An isolated sheet of molybdenum diselenide (-1% biaxial strain in its plane) was studied in r2SCAN+rVV10, where its ionization energy equals 5.49 eV.